First-principles data

With ωB97M-V//r2SCAN+rVV10, we obtain for the reaction O-W(NtBu)2(NMe2)* + OH → O-W(NtBu)2(OH)* + NMe2 (ligand's substitution by a radical; following O-H* + W(NtBu)2(NMe2)2 → O-W(NtBu)2(NMe2)* + HNMe2; the grafted W is bonded to one O of the surface) on α-cristobalite SiO2(101) with 4.9 single silanols per nm² (1.63 nm² cell) (remark: not checked against measurements; depends on whether the radical takes a hydrogen bond; the surface has already gained unpaired spins) an activation energy from the adsorbed state of 0.45 eV and a ΔE‡_overall, largest rise from any state to a subsequent one, desorption step included of 0.83 eV.